DFT results

rev-vdW-DF2//r2SCAN+rVV10 gives the reaction O-Ni(iPr-amd)* + H2O + H2O → O-Ni(OH)* + HiPr-amd + H2O (co-reactant's ligand exchange; following O-H* + Ni(iPr-amd)2 → O-Ni(iPr-amd)* + HiPr-amd; the grafted Ni is bonded to one O and one OH of the surface; iPr-amd = N,N'-diisopropylacetamidinato) on alpha-cristobalite SiO$_{2}$ (101) surface, single silanol coverage 4.9 /nm² (surface cell area 1.63 nm²) (remark: not checked against measurements; the reference surface isn't in its lowest form; the reference surface relaxed to a lower form) a co-adsorption energy of both molecules before reaction (negative if bound) of -1.64 eV, a reaction energy (from the separated reactants to the separated products) of 1.00 eV, a reaction energy (from the separated reactants to the adsorbed products, before desorption) of -0.73 eV and a desorption energy of both gaseous products of 1.74 eV.